DFT results

C1 Si7 (11-20) surface [R3m, No. 160], t_film = 5.5 Å
functional: LDA
density of electronic states g(E) within roughly 0.2 eV on either side of the Fermi level: 0.239 states/eV per atom

ordered Ti0.5Zr0.5C (110) surface [P4/mmm, No. 123], t_film = 11.4 Å
functional: PW91
density of electronic states g(E) within roughly 0.2 eV on either side of the Fermi level: 0.210 states/eV per atom

BaAgO2 [Cmcm], (001) surface, 6.6 Å film
functional: rev-vdW-DF2
density of electronic states g(E) within roughly 0.2 eV on either side of the Fermi level: 0.431 states/eV per atom

C40 vanadium disilicide (0001) surface, t_film = 4.2 Å
functional: PBEsol
density of electronic states g(E) within roughly 0.2 eV on either side of the Fermi level: 0.781 states/eV per atom

Hf2 Lu1 Zr1 (11-20) surface [P-6m2, No. 187], t_film = 8.1 Å
functional: PBEsol
density of electronic states g(E) within roughly 0.2 eV on either side of the Fermi level: 1.185 states/eV per atom

C3 Nb2 Ta1 (001) surface [Immm, No. 71], t_film = 14.3 Å
functional: PBE
density of electronic states g(E) within roughly 0.2 eV on either side of the Fermi level: 0.411 states/eV per atom

orthorhombic Ni3Sn2 (001) surface, t_film = 16.4 Å
functional: r2SCAN
density of electronic states g(E) within roughly 0.2 eV on either side of the Fermi level: 0.621 states/eV per atom

Se1 Te1 (110) surface [P4/mmm, No. 123], t_film = 11.5 Å
functional: optB88-vdW
remark: doubtful
density of electronic states g(E) within roughly 0.2 eV on either side of the Fermi level: 0.648 states/eV per atom

fcc iridium (111) surface [Fm-3m, No. 225], t_film = 4.5 Å
functional: LDA
density of electronic states g(E) within roughly 0.2 eV on either side of the Fermi level: 1.516 states/eV per atom

δ-titanium(II) hydride (110) surface, t_film = 6.2 Å
functional: BLYP
density of electronic states g(E) within roughly 0.2 eV on either side of the Fermi level: 0.657 states/eV per atom

Cd1 Li1 Pt1 Sn1 [F-43m, No. 216]
functional: PBEsol
density of electronic states g(E) within roughly 0.2 eV on either side of the Fermi level: 0.250 states/eV per atom
average Fermi velocity: 10.26 10⁵ m/s

dicopper antimonide, (100) slab, ca. 8 Å thick, outermost copper exchanged for manganese
functional: PBE
density of electronic states g(E) within roughly 0.2 eV on either side of the Fermi level: 0.779 states/eV per atom
degree of spin polarisation around EF: -41.88 %
largest local magnetic moment (spin contribution): 3.696 μ_B

Bi1 In1 Ir1 (110) surface [F-43m, No. 216], t_film = 9.1 Å
functional: r2SCAN
density of electronic states g(E) within roughly 0.2 eV on either side of the Fermi level: 0.500 states/eV per atom

Mo1 Ta1 Ti1 W1 [Cmm2, No. 35]
functional: PBE
density of electronic states g(E) within roughly 0.2 eV on either side of the Fermi level: 1.018 states/eV per atom
average Fermi velocity: 4.109 10⁵ m/s

Ge2 Si2 Ti1 Zr1 (100) surface [C2, No. 5], t_film = 10.9 Å
functional: r2SCAN
density of electronic states g(E) within roughly 0.2 eV on either side of the Fermi level: 0.446 states/eV per atom

L11 PtCu [R-3m, No. 166]
functional: PW91
remark: doubtful
density of electronic states g(E) within roughly 0.2 eV on either side of the Fermi level: 0.429 states/eV per atom

Ag2 In5 (001) surface [C2/m, No. 12], t_film = 7.1 Å
functional: PBEsol
remark: doubtful
density of electronic states g(E) within roughly 0.2 eV on either side of the Fermi level: 0.379 states/eV per atom

α-ditantalum carbide (10-10) surface [P-3m1, No. 164], t_film = 5.4 Å
functional: rev-vdW-DF2
density of electronic states g(E) within roughly 0.2 eV on either side of the Fermi level: 0.969 states/eV per atom

VMoN2 [P-3m1], (10-10) surface, 7.2 Å film
functional: PBEsol
density of electronic states g(E) within roughly 0.2 eV on either side of the Fermi level: 0.609 states/eV per atom

HfTiSi4 [Amm2], (010) surface, 5.4 Å film
functional: PBE
remark: doubtful
density of electronic states g(E) within roughly 0.2 eV on either side of the Fermi level: 0.831 states/eV per atom

ordered Zr0.8Ti0.2C (100) surface [C2/m, No. 12], t_film = 14.2 Å
functional: PBE
density of electronic states g(E) within roughly 0.2 eV on either side of the Fermi level: 0.367 states/eV per atom

Mn1 Sb2 Ti1 (11-20) surface [P-3m1, No. 164], t_film = 4.0 Å
functional: PBE
density of electronic states g(E) within roughly 0.2 eV on either side of the Fermi level: 0.528 states/eV per atom
degree of spin polarisation around EF: -14.43 %
largest local magnetic moment (spin contribution): 3.778 μ_B

C1 N1 Sc2 (110) surface [P4/mmm, No. 123], t_film = 9.2 Å
functional: PBE
density of electronic states g(E) within roughly 0.2 eV on either side of the Fermi level: 0.509 states/eV per atom

nickel monoaluminide (10-10) surface [R-3m, No. 166], t_film = 6.2 Å
functional: LDA (VWN)
density of electronic states g(E) within roughly 0.2 eV on either side of the Fermi level: 0.603 states/eV per atom